Relaxed structures from a DFT study of a Si vacancy near the interface of Al2O3 on 4H-SiC(0001)

They can include metastable forms and reference structures, such as a clean host or a free molecule. Learned potentials proposed many of the starting structures, and made any amorphous part.

A periodic cell (Al50C75H4O81Si74, charge +4), relaxed in r2SCAN:
284
Lattice="11.0974 0 0 -0.4268 11.0892 0 0.2194 0.2714 24.2736" pbc="T T T"
C 8.182 0.779 0.111
C 0.053 0.082 0.243
C 10.322 3.056 0.206
C 7.312 3.729 0.196
C 4.276 4.432 0.161
C 6.475 6.641 0.21
C 0.422 8.183 0.197
C 8.673 8.891 0.241
C 5.576 9.619 0.166
C 5.177 1.508 0.295
C 2.211 2.333 0.344
C 1.273 5.208 0.339
C 3.406 7.519 0.253
C 2.56 10.485 0.25
C 9.455 5.954 0.414
Si 6.492 0.245 0.795
Si 8.608 2.498 0.782
Si 5.618 3.255 0.833
Si 4.747 6.168 0.766
Si 6.887 8.373 0.783
Si 0.469 1.827 0.88
Si 7.728 5.423 0.892
Si 1.702 6.988 0.87
Si 3.934 9.191 0.907
Si 0.879 9.85 0.886
Si 8.995 10.648 0.853
Si 3.505 1.062 0.976
Si 2.657 4.037 0.999
Si 10.698 4.704 1.048
Si 9.91 7.662 0.985
C 6.475 0.285 2.709
C 8.607 2.509 2.711
C 5.605 3.259 2.736
C 4.734 6.215 2.696
C 6.91 8.424 2.699
C 9.036 10.654 2.74
C 3.478 1.046 2.812
C 0.5 1.788 2.767
C 2.62 4.012 2.837
C 7.735 5.457 2.776
C 1.752 6.947 2.768
C 9.886 7.687 2.832
C 3.89 9.19 2.767
C 0.917 9.91 2.76
C 10.723 4.723 2.875
Si 1.766 0.543 3.415
Si 9.88 1.288 3.385
Si 6.905 2.016 3.35
Si 3.925 2.774 3.431
Si 9.004 4.219 3.427
Si 6.029 4.98 3.384
Si 3.056 5.741 3.423
Si 8.167 7.183 3.401
Si 5.198 7.929 3.357
Si 2.194 8.67 3.41
Si 10.306 9.417 3.415
Si 7.328 10.143 3.36
Si 4.355 10.896 3.402
Si 0.918 3.494 3.462
Si 0.065 6.454 3.462
C 1.776 0.539 5.303
C 9.891 1.29 5.284
C 6.902 2.023 5.253
C 3.919 2.763 5.31
C 0.929 3.494 5.335
C 9.024 4.237 5.309
C 6.036 4.986 5.279
C 3.059 5.726 5.311
C 0.074 6.455 5.334
C 8.176 7.197 5.287
C 5.192 7.934 5.261
C 2.202 8.671 5.298
C 10.318 9.422 5.296
C 7.332 10.148 5.253
C 4.341 10.892 5.281
Si 6.48 0.296 5.862
Si 3.486 1.033 5.919
Si 0.5 1.771 5.942
Si 8.602 2.517 5.91
Si 5.632 3.26 5.907
Si 2.637 3.996 5.943
Si 7.746 5.478 5.92
Si 4.766 6.217 5.925
Si 9.884 7.697 5.926
Si 6.899 8.429 5.898
Si 3.912 9.165 5.91
Si 0.924 9.904 5.934
Si 9.035 10.652 5.901
Si 10.736 4.728 5.951
Si 1.78 6.95 5.952
C 6.48 0.291 7.736
C 3.502 1.028 7.809
C 0.517 1.764 7.832
C 8.606 2.519 7.798
C 5.646 3.257 7.8
C 2.649 3.986 7.829
C 10.746 4.723 7.837
C 7.762 5.486 7.803
C 4.777 6.212 7.815
C 1.79 6.941 7.837
C 9.892 7.699 7.803
C 6.902 8.432 7.783
C 3.918 9.166 7.807
C 0.934 9.894 7.82
C 9.037 10.651 7.786
Si 8.162 0.786 8.358
Si 5.23 1.516 8.367
Si 10.315 2.988 8.445
Si 7.348 3.779 8.442
Si 4.361 4.48 8.438
Si 9.469 5.983 8.448
Si 6.485 6.713 8.444
Si 8.606 8.926 8.424
Si 5.636 9.677 8.378
Si 2.634 10.398 8.449
Si 10.746 11.124 8.441
Si 2.236 2.259 8.457
Si 1.364 5.21 8.466
Si 3.5 7.441 8.456
Si 0.498 8.167 8.459
C 8.02 0.761 10.251
C 5.348 1.433 10.273
C 10.287 2.942 10.339
C 4.386 4.438 10.34
C 9.489 6.001 10.322
C 6.487 6.752 10.332
C 8.604 8.932 10.304
C 5.661 9.786 10.286
C 10.716 11.108 10.334
C 2.295 2.237 10.386
C 7.365 3.824 10.362
C 1.377 5.183 10.372
C 3.522 7.457 10.365
C 0.506 8.149 10.356
C 2.622 10.4 10.363
O 6.49 0.324 10.688
Si 0.523 1.733 10.931
Si 8.532 2.5 10.916
Si 5.715 3.243 10.928
Si 8.965 10.637 10.911
Si 3.588 0.983 10.974
Si 2.677 3.979 10.964
Si 10.717 4.72 10.951
Si 7.819 5.576 11.037
Si 4.814 6.209 10.96
Si 1.784 6.918 10.976
Si 9.88 7.719 10.985
Si 6.923 8.477 10.998
Si 3.934 9.213 10.957
Si 0.908 9.856 10.983
H 0.56 1.693 12.405
H 4.786 6.168 12.449
O 10.625 4.706 12.535
O 8.987 10.754 12.534
O 3.838 1.052 12.645
O 8.373 2.383 12.554
O 5.676 3.177 12.595
O 2.826 4.007 12.649
O 1.806 6.85 12.642
O 9.715 7.927 12.633
O 6.893 8.341 12.588
O 3.956 9.299 12.579
O 0.893 9.648 12.626
O 8.008 5.733 12.669
Al 4.11 3.036 13.603
Al 8.058 7.45 13.576
Al 3.912 10.691 13.604
Al 9.495 1.099 13.718
Al 9.418 4.235 13.71
Al 10.038 9.459 13.733
Al 1.756 8.365 13.784
Al 6.945 2.525 13.856
Al 2.519 5.425 13.963
O 10.289 2.665 14.115
O 10.394 11.142 14.397
O 7.845 1.033 14.533
O 7.804 3.861 14.614
O 8.578 8.953 14.627
O 2.571 10.044 14.615
O 5.198 2.086 14.678
O 3.956 4.482 14.748
O 1.994 1.656 14.845
O 2.754 7.088 14.768
O 0.304 8.726 14.83
Al 0.985 11.067 14.909
O 1.25 4.547 14.979
Al 0.678 2.801 15.052
O 9.78 5.348 15.069
O 5.038 10.53 15.067
O 7.564 6.843 15.241
Al 7.934 5.199 15.784
Al 6.62 11.192 15.759
Al 0.141 5.506 16.026
Al 3.779 9.611 16.117
Al 4.72 1.428 16.249
Al 8.075 8.396 16.238
Al 4.45 4.445 16.449
Al 2.797 7.18 16.531
O 10.915 2.397 16.614
O 0.521 10.7 16.635
O 0.947 6.903 16.703
Al 0.301 8.614 16.674
O 6.247 4.403 16.761
O 4.502 8.025 16.811
O 6.379 1.386 16.896
O 2.268 8.903 16.878
O 7.279 10.021 16.883
O 3.427 11.154 16.992
O 4.035 2.817 17.135
O 9.629 8.451 17.178
O 8.9 5.094 17.335
O 3.248 5.562 17.288
Al 0.188 0.986 17.603
Al 6.839 2.955 17.703
O 0.349 4.685 17.657
O 7.253 7.445 17.716
Al 10.023 3.579 17.759
Al 1.874 10.478 17.861
O 8.516 2.636 18.102
Al 5.596 7.786 18.204
O 1.824 1.133 18.376
Al 1.873 5.176 18.428
Al 8.644 6.524 18.368
Al 3.269 2.141 18.578
O 0.532 9.087 18.618
O 9.616 11.205 18.555
Al 7.072 10.324 18.68
O 5.496 9.489 18.887
Al 9.85 9.115 18.994
O 10.644 2.567 19.203
O 2.384 3.575 19.223
Al 9.123 1.458 19.406
O 6.145 3.463 19.352
O 2.654 10.017 19.351
O 4.579 1.195 19.469
O 5.332 6.459 19.499
O 9.808 7.274 19.452
O 7.336 0.823 19.563
O 8.13 9.305 19.614
O 1.672 6.451 19.681
Al 4.268 10.481 19.671
O 8.118 5.534 19.764
Al 1.744 8.427 19.819
Al 6.461 5.122 19.925
Al 1.012 2.827 20.096
Al 5.923 2.038 20.435
O 3.349 8.137 20.602
Al 9.413 6.29 20.923
O 10.173 9.698 20.945
O 1.518 1.358 21.038
Al 4.404 6.89 21.022
O 9.619 1.163 21.207
O 0.668 4.17 21.176
Al 1.498 5.806 21.405
Al 8.483 9.181 21.396
O 4.476 10.342 21.442
Al 11.156 0.253 21.459
O 1.336 9.11 21.517
O 4.428 2.555 21.602
O 3.408 5.478 21.597
O 8.269 7.399 21.732
O 7.198 2.334 21.789
O 6.42 5.139 21.774
O 11.016 6.824 21.753
O 5.692 7.877 21.852
O 9.236 4.685 22.009
Al 3.003 9.326 22.014
O 7.252 10.36 21.973
Al 2.997 1.447 22.095
Al 8.25 0.942 22.362
Al 7.645 3.953 22.494
Al 6.856 6.779 22.548
Al -0.029 8.508 22.503
Al 5.732 9.6 22.464
Al 3.957 4.073 22.584
Al 10.826 4.186 22.706
O 2.726 10.961 23.046
O 0.394 0.364 23.134
O 3.491 8.055 23.13
O 9.363 9.155 23.117
O 2.607 2.819 23.169
O 1.229 5.238 23.218
H 5.371 1.774 23.475
H 9.727 6.273 23.6

A periodic cell (Al50C75H4O81Si74, charge +4), relaxed in r2SCAN:
284
Lattice="11.0974 0 0 -0.4268 11.0892 0 0.2194 0.2714 24.2736" pbc="T T T"
C 8.181 0.779 0.114
C 0.053 0.084 0.243
C 10.32 3.056 0.212
C 7.31 3.729 0.205
C 4.276 4.433 0.17
C 6.475 6.643 0.216
C 0.418 8.184 0.197
C 8.67 8.892 0.245
C 5.575 9.621 0.173
C 5.177 1.508 0.308
C 1.271 5.209 0.343
C 3.405 7.524 0.264
C 2.558 10.488 0.255
C 2.213 2.333 0.35
C 9.45 5.954 0.422
Si 6.493 0.245 0.807
Si 8.606 2.497 0.791
Si 5.618 3.254 0.846
Si 4.748 6.168 0.776
Si 6.885 8.374 0.794
Si 0.468 1.827 0.885
Si 7.724 5.423 0.904
Si 1.698 6.989 0.875
Si 3.936 9.195 0.922
Si 0.877 9.847 0.889
Si 8.993 10.646 0.859
Si 3.506 1.061 0.989
Si 2.657 4.037 1.006
Si 9.905 7.663 0.989
Si 10.694 4.704 1.053
C 6.472 0.284 2.726
C 8.599 2.507 2.724
C 4.73 6.214 2.708
C 6.902 8.425 2.713
C 9.027 10.653 2.75
C 3.477 1.042 2.827
C 0.495 1.786 2.774
C 5.6 3.254 2.752
C 2.615 4.01 2.844
C 7.725 5.456 2.791
C 1.746 6.948 2.773
C 9.874 7.688 2.839
C 3.888 9.193 2.784
C 0.91 9.909 2.766
C 10.714 4.722 2.881
Si 1.762 0.541 3.422
Si 9.872 1.288 3.392
Si 6.898 2.012 3.373
Si 3.919 2.771 3.444
Si 8.994 4.217 3.438
Si 6.019 4.974 3.401
Si 3.048 5.74 3.429
Si 8.155 7.184 3.415
Si 5.19 7.928 3.374
Si 2.19 8.67 3.417
Si 10.296 9.417 3.422
Si 7.319 10.144 3.381
Si 4.358 10.897 3.43
Si 0.911 3.494 3.464
Si 0.055 6.456 3.464
C 1.77 0.537 5.309
C 9.879 1.289 5.293
C 6.892 2.015 5.284
C 3.906 2.757 5.324
C 0.917 3.496 5.336
C 9.008 4.233 5.324
C 6.019 4.972 5.301
C 3.046 5.725 5.315
C 0.058 6.458 5.335
C 8.153 7.197 5.307
C 5.178 7.929 5.279
C 2.195 8.671 5.303
C 10.303 9.423 5.305
C 7.321 10.146 5.282
C 4.348 10.892 5.32
Si 6.489 0.295 5.929
Si 3.48 1.029 5.939
Si 0.491 1.77 5.936
Si 8.591 2.509 5.929
Si 5.613 3.243 5.939
Si 2.624 3.996 5.947
Si 10.723 4.73 5.949
Si 7.726 5.473 5.934
Si 4.751 6.209 5.939
Si 1.765 6.949 5.95
Si 9.864 7.696 5.93
Si 6.874 8.43 5.929
Si 3.904 9.162 5.932
Si 0.914 9.9 5.931
Si 9.021 10.656 5.915
C 6.508 0.292 7.84
C 3.488 1.018 7.828
C 0.503 1.766 7.82
C 8.6 2.525 7.829
C 5.618 3.226 7.841
C 2.63 3.986 7.829
C 10.729 4.733 7.831
C 7.731 5.481 7.816
C 4.755 6.2 7.828
C 1.766 6.94 7.831
C 9.861 7.698 7.806
C 6.86 8.438 7.827
C 3.9 9.163 7.829
C 0.919 9.884 7.811
C 9.038 10.65 7.809
Si 2.216 2.261 8.447
Si 10.316 3.004 8.434
Si 9.438 5.979 8.444
Si 8.572 8.923 8.426
Si -0.341 11.122 8.422
Si 8.218 0.804 8.475
Si 5.208 1.478 8.452
Si 7.313 3.771 8.453
Si 4.339 4.467 8.459
Si 1.344 5.213 8.461
Si 6.455 6.708 8.47
Si 3.473 7.428 8.458
Si 0.473 8.161 8.451
Si 5.593 9.685 8.467
Si 2.608 10.387 8.457
C 10.299 2.976 10.324
C 9.442 6.003 10.316
C 0.463 8.14 10.344
C 8.528 8.973 10.3
C 10.746 11.12 10.307
C 5.263 1.336 10.365
C 2.227 2.259 10.356
C 7.307 3.77 10.359
C 4.354 4.417 10.355
C 1.339 5.183 10.362
C 6.45 6.743 10.362
C 3.461 7.405 10.355
C 5.529 9.817 10.398
C 2.571 10.382 10.367
Si 9.031 10.668 10.823
Si 0.503 1.753 10.923
Si 8.583 2.54 10.863
Si 10.698 4.744 10.949
Si 3.436 1.002 10.991
Si 5.64 3.177 10.973
Si 2.635 3.982 10.967
Si 7.779 5.563 11.049
Si 4.77 6.178 10.973
Si 1.74 6.895 10.979
Si 9.838 7.729 10.965
Si 6.838 8.49 11.046
Si 3.808 9.117 10.98
Si 0.881 9.841 10.972
C 5.424 11.187 11.029
O 5.552 11.224 12.311
H 0.538 1.703 12.393
O 8.835 10.923 12.378
O 8.315 2.299 12.452
O 10.592 4.711 12.528
H 4.732 6.159 12.462
O 3.598 1.097 12.65
O 5.591 3.144 12.626
O 2.756 3.986 12.64
O 1.815 6.839 12.636
O 9.709 7.92 12.608
O 6.869 8.325 12.63
O 3.691 9.178 12.623
O 0.859 9.627 12.609
O 8.001 5.725 12.673
Al 4.127 10.743 13.502
Al 3.942 2.865 13.614
Al 8.067 7.449 13.582
Al 9.49 1.068 13.68
Al 9.394 4.242 13.708
Al 1.988 8.433 13.702
Al 6.898 2.452 13.799
Al 10.211 9.329 13.766
Al 2.536 5.41 13.947
O 10.258 2.65 14.074
O 10.445 11.089 14.261
O 7.876 1.035 14.54
O 5.127 1.92 14.63
O 7.771 3.826 14.553
O 8.681 8.92 14.614
O 2.665 10.145 14.588
O 3.913 4.376 14.738
O 2.862 7.072 14.737
O 2.001 1.734 14.784
O 0.457 8.67 14.804
Al 1.059 11.111 14.834
O 1.228 4.567 14.949
Al 0.65 2.831 15.015
O 9.762 5.328 15.075
O 5.138 10.418 15.059
O 7.573 6.839 15.239
Al 6.655 11.164 15.743
Al 7.891 5.164 15.762
Al 0.142 5.519 16.007
Al 3.823 9.611 16.064
Al 8.127 8.388 16.229
Al 4.743 1.403 16.264
Al 4.443 4.412 16.42
Al 2.855 7.169 16.5
O 10.925 2.389 16.587
Al 0.379 8.598 16.64
O 0.571 10.72 16.567
O 6.25 4.376 16.718
O 1.007 6.878 16.699
O 4.532 8.013 16.815
O 2.306 8.899 16.833
O 6.406 1.373 16.876
O 7.34 10.014 16.879
O 3.481 11.127 16.995
O 4.062 2.794 17.139
O 9.693 8.448 17.141
O 8.866 5.056 17.322
O 3.27 5.542 17.269
Al 0.224 0.971 17.563
O 0.333 4.691 17.636
Al 6.857 2.942 17.684
Al 10.025 3.565 17.737
O 7.292 7.443 17.716
Al 1.917 10.47 17.822
O 8.531 2.608 18.081
Al 5.629 7.782 18.195
O 1.851 1.119 18.352
Al 1.868 5.19 18.391
Al 8.651 6.483 18.361
O 9.662 11.201 18.539
Al 3.279 2.141 18.581
O 0.566 9.086 18.59
Al 7.101 10.318 18.669
O 5.531 9.481 18.89
Al 9.881 9.094 18.954
O 10.651 2.578 19.197
O 2.379 3.578 19.201
O 6.166 3.457 19.338
O 2.684 9.999 19.323
Al 9.152 1.447 19.39
O 9.821 7.256 19.428
O 4.593 1.192 19.472
O 5.359 6.453 19.496
O 7.359 0.815 19.557
O 8.172 9.31 19.601
O 1.684 6.449 19.669
Al 4.292 10.475 19.658
O 8.137 5.513 19.771
Al 1.77 8.43 19.805
Al 6.477 5.11 19.927
Al 1.017 2.835 20.091
Al 5.943 2.034 20.426
O 3.361 8.127 20.61
Al 9.427 6.288 20.916
O 1.531 1.361 21.032
Al 4.422 6.881 21.011
O 10.196 9.682 20.962
O 9.633 1.15 21.199
O 0.679 4.17 21.181
Al 1.509 5.807 21.394
Al 8.497 9.181 21.386
O 4.483 10.338 21.438
Al 11.174 0.247 21.454
O 1.354 9.115 21.509
O 4.438 2.558 21.603
O 3.418 5.477 21.598
O 11.027 6.827 21.745
O 8.277 7.397 21.721
O 7.21 2.332 21.788
O 6.43 5.136 21.777
O 5.699 7.872 21.857
O 9.244 4.687 22.018
Al 3.017 9.321 22.013
O 7.259 10.355 21.968
Al 3.01 1.447 22.093
Al 8.261 0.936 22.356
Al 7.653 3.951 22.5
Al -0.025 8.518 22.487
Al 5.739 9.598 22.465
Al 3.965 4.072 22.588
Al 6.868 6.779 22.55
Al 10.834 4.187 22.709
O 0.398 0.368 23.135
O 3.499 8.064 23.145
O 9.358 9.154 23.122
O 2.736 10.961 23.053
O 2.617 2.813 23.177
O 1.233 5.24 23.222
H 5.371 1.774 23.487
H 9.717 6.272 23.607

A periodic cell (Al50C75H4O81Si74), relaxed in r2SCAN:
284
Lattice="11.0974 0 0 -0.4268 11.0892 0 0.2194 0.2714 24.2736" pbc="T T T"
C 8.165 0.784 0.115
C 10.315 3.07 0.218
C 7.302 3.735 0.201
C 4.27 4.428 0.165
C 6.47 6.644 0.214
C 0.425 8.196 0.2
C 5.57 9.616 0.174
C 0.045 0.079 0.285
C 5.163 1.508 0.305
C 3.417 7.506 0.278
C 8.663 8.901 0.258
C 2.575 10.468 0.276
C 2.201 2.327 0.368
C 1.282 5.226 0.37
C 9.45 5.968 0.418
Si 6.473 0.255 0.791
Si 8.596 2.511 0.779
Si 5.597 3.262 0.83
Si 4.728 6.179 0.757
Si 6.878 8.389 0.78
Si 8.989 10.673 0.845
Si 0.449 1.831 0.875
Si 7.72 5.439 0.887
Si 1.692 7.007 0.859
Si 3.91 9.2 0.895
Si 0.863 9.887 0.873
Si 3.48 1.064 0.971
Si 2.628 4.046 0.991
Si 10.697 4.731 1.044
Si 9.905 7.689 0.98
C 6.465 0.295 2.713
C 8.598 2.519 2.715
C 5.598 3.268 2.74
C 4.731 6.222 2.699
C 6.903 8.434 2.703
C 9.022 10.664 2.745
C 3.47 1.057 2.818
C 0.49 1.8 2.771
C 2.615 4.022 2.84
C 7.729 5.467 2.776
C 1.748 6.964 2.769
C 9.881 7.701 2.834
C 3.886 9.203 2.771
C 0.912 9.922 2.768
C 10.717 4.738 2.876
Si 6.891 2.029 3.348
Si 5.182 7.946 3.347
Si 1.755 0.555 3.41
Si 9.869 1.301 3.382
Si 3.911 2.788 3.426
Si 8.995 4.235 3.419
Si 6.016 4.996 3.377
Si 3.045 5.758 3.409
Si 8.161 7.2 3.391
Si 2.184 8.689 3.403
Si 10.3 9.437 3.406
Si 7.315 10.161 3.358
Si 4.341 10.91 3.399
Si 0.91 3.509 3.454
Si 0.061 6.476 3.455
C 1.767 0.558 5.303
C 9.878 1.306 5.284
C 6.889 2.041 5.258
C 3.908 2.782 5.313
C 0.919 3.512 5.331
C 9.015 4.255 5.306
C 6.025 5.005 5.281
C 3.05 5.747 5.305
C 0.068 6.476 5.333
C 8.169 7.212 5.283
C 5.183 7.955 5.26
C 2.193 8.691 5.298
C 10.31 9.439 5.294
C 7.319 10.169 5.26
C 4.333 10.913 5.289
Si 6.469 0.317 5.88
Si 3.478 1.052 5.92
Si 0.489 1.787 5.934
Si 8.589 2.534 5.906
Si 5.621 3.279 5.908
Si 2.628 4.018 5.936
Si 10.729 4.748 5.941
Si 7.737 5.493 5.914
Si 4.756 6.24 5.919
Si 1.775 6.97 5.947
Si 9.877 7.713 5.92
Si 6.893 8.446 5.888
Si 3.902 9.186 5.909
Si 0.918 9.922 5.93
Si 9.025 10.666 5.897
C 6.471 0.322 7.781
C 3.483 1.055 7.81
C 0.5 1.785 7.82
C 8.591 2.547 7.79
C 5.631 3.292 7.799
C 2.633 4.018 7.823
C 10.737 4.751 7.824
C 7.751 5.505 7.799
C 4.76 6.249 7.812
C 1.782 6.968 7.837
C 9.884 7.718 7.8
C 6.904 8.45 7.767
C 3.901 9.199 7.804
C 0.926 9.916 7.819
C 9.033 10.664 7.778
Si 8.179 0.809 8.395
Si 5.202 1.559 8.418
Si 10.304 3.016 8.43
Si 7.33 3.797 8.449
Si 4.343 4.519 8.44
Si 9.457 6 8.443
Si 6.474 6.736 8.435
Si 8.6 8.946 8.424
Si 5.629 9.679 8.398
Si 10.741 11.142 8.441
Si 2.214 2.292 8.451
Si 1.348 5.242 8.467
Si 3.487 7.482 8.472
Si 0.491 8.19 8.456
Si 2.624 10.43 8.463
C 8.311 0.85 10.229
C 5.614 9.527 10.231
C 5.097 1.694 10.268
C 10.295 3.002 10.307
C 4.342 4.528 10.332
C 9.473 6.015 10.316
C 6.479 6.746 10.316
C 0.496 8.171 10.349
C 8.608 8.947 10.308
C 10.747 11.121 10.333
C 2.223 2.304 10.362
C 7.343 3.835 10.368
C 1.346 5.231 10.375
C 3.484 7.506 10.391
C 2.613 10.449 10.382
Si 0.491 1.771 10.914
Si 8.565 2.541 10.924
Si 9 10.65 10.94
Si 3.507 1.075 11.016
Si 5.662 3.322 10.975
Si 2.644 4.031 10.963
Si 10.702 4.745 10.959
Si 7.801 5.58 11.035
Si 4.789 6.268 10.963
Si 1.769 6.951 10.988
Si 9.874 7.727 10.973
Si 6.926 8.473 11.006
Si 3.945 9.271 11
Si 0.917 9.867 10.999
H 0.536 1.731 12.385
H 4.781 6.224 12.45
O 10.565 4.661 12.539
O 8.529 2.503 12.569
O 5.614 3.356 12.617
O 2.782 4.048 12.642
O 1.813 6.879 12.649
O 9.718 7.889 12.62
O 6.906 8.329 12.594
O 4.074 9.535 12.587
O 0.861 9.605 12.633
O 9.07 10.726 12.564
O 6.385 0.816 12.721
O 3.685 1.221 12.667
O 7.946 5.761 12.65
Al 4.597 11.059 13.356
Al 4.082 2.994 13.573
Al 8.067 7.416 13.565
Al 6.928 2.259 13.675
Al 9.388 4 13.686
Al 10.109 9.381 13.737
Al 9.607 0.993 13.812
Al 1.786 8.379 13.828
Al 2.523 5.401 13.973
O 10.402 2.559 14.142
O 10.521 11.045 14.417
O 7.752 3.718 14.575
O 8.611 8.911 14.626
O 2.538 9.928 14.633
O 8.067 1.018 14.715
O 5.111 2.04 14.688
O 3.924 4.444 14.751
O 2.773 7.041 14.779
O 0.277 8.537 14.833
Al 1.12 11.053 14.913
O 2.047 1.653 14.967
O 1.258 4.524 15.001
Al 0.728 2.778 15.123
O 9.766 5.166 15.056
O 5.107 10.541 15.114
O 7.617 6.781 15.239
Al 7.94 5.087 15.707
Al 6.68 11.187 15.806
Al 0.112 5.462 16.012
Al 3.758 9.593 15.98
Al 4.702 1.357 16.234
Al 8.098 8.354 16.231
Al 4.437 4.376 16.434
Al 2.827 7.137 16.537
O 0.548 10.616 16.628
O 10.92 2.346 16.657
O 0.961 6.826 16.735
Al 0.326 8.551 16.668
O 6.225 4.365 16.758
O 4.52 7.994 16.769
O 6.356 1.352 16.922
O 2.282 8.83 16.913
O 7.316 9.982 16.915
O 3.413 11.086 16.977
O 4.028 2.761 17.149
O 9.646 8.411 17.18
O 8.873 5.044 17.318
O 3.257 5.516 17.3
Al 0.202 0.892 17.566
Al 6.817 2.923 17.685
O 0.32 4.644 17.653
O 7.252 7.417 17.712
Al 10 3.536 17.764
Al 1.903 10.416 17.849
O 8.493 2.593 18.093
Al 5.59 7.763 18.175
O 1.814 1.078 18.365
Al 1.843 5.168 18.407
Al 8.623 6.465 18.351
Al 3.241 2.105 18.578
O 0.532 9.04 18.637
O 9.622 11.191 18.556
Al 7.075 10.284 18.694
O 5.497 9.453 18.887
Al 9.855 9.058 18.999
O 2.347 3.546 19.207
O 10.585 2.599 19.259
Al 9.115 1.437 19.407
O 6.136 3.438 19.354
O 9.794 7.22 19.432
O 2.651 9.997 19.366
O 4.565 1.168 19.471
O 5.328 6.442 19.497
O 7.33 0.784 19.571
O 8.141 9.274 19.627
O 1.668 6.427 19.686
Al 4.271 10.453 19.667
O 8.106 5.496 19.762
Al 1.75 8.406 19.831
Al 6.446 5.098 19.925
Al 0.979 2.83 20.109
Al 5.9 2.02 20.441
O 3.352 8.119 20.606
Al 9.409 6.268 20.922
O 10.177 9.681 20.948
O 1.497 1.357 21.033
Al 4.408 6.88 21.035
O 9.594 1.133 21.205
O 0.661 4.173 21.189
Al 1.492 5.803 21.423
Al 8.491 9.168 21.416
O 4.495 10.316 21.43
Al 11.139 0.245 21.482
O 1.343 9.086 21.522
O 4.412 2.544 21.597
O 3.409 5.463 21.596
O 11.004 6.83 21.738
O 8.268 7.378 21.725
O 7.187 2.323 21.788
O 6.42 5.128 21.773
O 5.708 7.862 21.841
O 9.233 4.676 22.012
Al 3.004 9.329 22.032
O 7.248 10.342 21.979
Al 2.966 1.438 22.111
Al 8.239 0.927 22.378
Al 7.64 3.942 22.504
Al -0.024 8.509 22.523
Al 5.728 9.58 22.481
Al 3.936 4.058 22.602
Al 6.86 6.767 22.559
Al 10.831 4.2 22.73
O 2.744 10.962 23.027
O 0.383 0.354 23.135
O 3.517 8.056 23.127
O 9.356 9.142 23.118
O 2.596 2.817 23.167
O 1.221 5.253 23.217
H 5.354 1.772 23.485
H 9.725 6.289 23.604
